ZrTiN2 in No. 123, -1.5% uniaxial strain along [001] | PET-MAD-S 1.6 (machine-learned potential) | mean atomic volume 10.9 Å³/atom
TiHfNbN3 in No. 156 | RPBE | density of states within about 0.2 eV of the Fermi energy 0.387 states/eV per atom
Pb2GaSbO6 in No. 123 | PBEsol | calculated minimum vertical band gap 0.721 eV
C14 Laves phase TiFe2 in P63/mmc, -2.4% biaxial strain in the (0001) plane, other dimensions held | PET-OMat-S (machine-learned potential) | E(ε) − E(0) 11.83 meV/atom | mean in-plane stress (negative in compression) -6.753 GPa
BiSb3Se4Te2 in No. 6 | PBE+D3(BJ) (remark: doubtful: the gap is so narrow that the bands may be inverted) | average electron effective mass 0.12 m₀
PtCu3Al8 in No. 21, +1.5% biaxial strain in the (001) plane | EAM (force field) | E(ε) − E(0) 1.183 meV/atom | mean in-plane stress (negative in compression) 0.770 GPa
Mn3ZnN in Pm-3m, -1% biaxial strain in the (001) plane | PBE | density of states within about 0.2 eV of the Fermi energy 0.762 states/eV per atom | spin polarization ratio near the Fermi energy -16.72 % | largest atomic spin magnetic moment 1.348 μB [expt.: unstrained Mn3ZnN (cubic, Pm-3m): ordered moment 1 μB (for Mn, 4.2 K, Mn II site)]
WSnTe4 in No. 156 | LDA | density of states within about 0.2 eV of the Fermi energy 0.583 states/eV per atom
InCuNiSn in No. 25 | PBE (remark: doubtful: it includes the strain energy of another functional's geometry) | E_f 0.04 eV/atom
Fe6InO8 in No. 225 | r2SCAN | largest atomic spin magnetic moment 3.580 μB
NbMoN2 in No. 187 | PBE | density of states within about 0.2 eV of the Fermi energy 0.419 states/eV per atom
rock-salt ScAs in No. 225 | LDA (remark: without LO-TO splitting) | highest optical phonon frequency at Γ 258 cm^-1
MnCoF4 in Cmm2, -1.6% uniaxial strain along [010] | PBE | lattice parameter a 6.823 Å | b-axis lattice constant 6.726 Å | lattice parameter c 3.301 Å | crystal density 4.163 g/cm³ | average nearest-neighbor distance 2.055 Å | distance from manganese to the closest atom in its first coordination shell 2.086 Å
Sn2S2SeTe in No. 156, P3m1 order with 10% unlike pairs | PET-OMAD-S (machine-learned potential) (remark: doubtful: it includes the strain energy of another functional's geometry) | energy measured from that of the P3m1 ordering with an unlike-pair fraction of 40% -1.201 meV/atom
PbGe3Se4 in Pm, +3% biaxial strain in the (001) plane | GW (G0W0 from PBE) | calculated minimum vertical band gap 1.339 eV
ZrTiO4 in No. 65, -1.6% biaxial strain in the (100) plane | LDA | E(ε) − E(0) 10.65 meV/atom | mean in-plane stress (negative in compression) -9.806 GPa
YScO3 in No. 10, on the lattice of LaScO3 | PBEsol | calculated minimum vertical band gap 3.571 eV
Li2SrTaNbO7 in No. 65 | PBE | mean atomic volume 12.2 Å³/atom
BiVS4 in No. 187, +2.4% uniaxial strain along [1-100], other dimensions held | LDA | net magnetic moment μ 0.10 Bohr magnetons per atom
Ti3PtSi4 in No. 6 | RPBE | density of states within about 0.2 eV of the Fermi energy 0.648 states/eV per atom
alpha-LiAlO2, +1% uniaxial strain along [0001] | PBEsol | E(ε) − E(0) 0.492 meV/atom | σ (uniaxial, tension positive) 2.507 GPa
Si3Ge5 in No. 8, +0.5% biaxial strain in the (001) plane | r2SCAN | lattice parameter a 14.72 Å | b-axis lattice constant 3.950 Å | lattice parameter c 6.793 Å | crystal density 4.255 g/cm³ | average nearest-neighbor distance 2.404 Å | distance from silicon to the closest atom in its first coordination shell 2.390 Å
In2Al2N3P in No. 25, on the lattice of Ga2Al2N3P | rev-vdW-DF2 | density of states within about 0.2 eV of the Fermi energy 0.056 states/eV per atom
HfTaC2 in No. 166, +1.6% uniaxial strain along [1-100] | PBEsol | density of states within about 0.2 eV of the Fermi energy 0.278 states/eV per atom | average Fermi velocity 7.394 10⁵ m/s
Al2AsP in No. 156 | r2SCAN | mean atomic volume 21.7 Å³/atom
Bi2O2Se in No. 139, +0.8% biaxial strain in the (001) plane | PBEsol | min. optical phonon freq. at Γ (imag. as negative) 43.99 cm^-1
Sr3ZrTi2O9 in No. 164, +3% uniaxial strain along [0001], other dimensions held | LDA | average nearest-neighbor distance 2.112 Å | distance from strontium to the closest atom in its first coordination shell 2.729 Å | longest Sr bond length in the first coordination shell 3.006 Å
Y2O3 in No. 11, +1.5% biaxial strain in the (010) plane, other dimensions held | r2SCAN | average electron effective mass 1.02 m₀
WGeSi in No. 107 | PBE | lattice parameter a 3.286 Å | lattice parameter c 8.081 Å | crystal density 10.83 g/cm³ | average nearest-neighbor distance 2.648 Å
HfPtSe3Te in P3m1, +2% biaxial strain in the (0001) plane | LDA | density of states within about 0.2 eV of the Fermi energy 0.216 states/eV per atom
In3AlP2As2 in No. 8, -2% biaxial strain in the (001) plane | PBEsol | harmonic mean of the directional hole effective masses 0.114 m₀ | E(ε) − E(0) 7.002 meV/atom | mean in-plane stress (negative in compression) -2.231 GPa
Ru2CoPdSi8 in No. 160 | WC | density of states within about 0.4 eV of the Fermi energy 0.365 states/eV per atom